Calculated properties

one Nb adatom at the triangular-microfaceted B step of the Rh(111) surface / r2SCAN+rVV10 (remark: this method missed its lab check on metal adatoms; the adatom is metastable, as it's lower once it enters or rearranges the surface; the slab's magnetism may be an artefact) / adsorption energy at the step's foot, from the free atom (negative if bound): -7.724 eV
zinc-blende ZnS(110), with one H2S for each top Zn, a third of them split into SH and H, C atom (in C2H6In; bonded to 3 H and In; one of 2 alike) of the adsorbed product of the step S-H* + InMe3 → S-InMe2* + CH4, coverage 0.82 per nm² / r2SCAN on r2SCAN+rVV10 geometries (remark: the surface is metastable, as it has a lower form; the product may have lower forms) / Bader charge of C (ground state): -0.38 e / Bader charge of C (with the core hole, counting its charge): -1.17 e / adsorbate's gain of Bader electrons with the core hole (which overstates the charge transfer): 0.20 / range of the initial-state C 1s shifts over the like atoms (highest less lowest): 0.10 eV
Ge (Fd-3m) with Zn on 3.12% of the Ge sites (1.4×10²¹ cm⁻³), periodic array of neutral dopants, at the undoped r2SCAN lattice, no spin-orbit coupling, conduction band edge taken at L / TASK on r2SCAN geometries (remark: not checked against measurements) / shift on doping of the lowest level into which the valence band edge splits: -1.043 eV / spectral weight of the lowest level into which the valence band edge splits: 9 % / shift on doping of the second-lowest level into which the valence band edge splits: 0.356 eV / spectral weight of the second-lowest level into which the valence band edge splits: 89 %
Ti (space group No. 194), free-standing 5.1 nm thick (0001) film, 22-layer slab / RPBE on rescaled r2SCAN geometries (remark: not checked against measurements) / excess energy over the bulk crystal (0 K): 0.078 eV/atom / excess energy per nominal surface area (0 K): 1.79 J/m²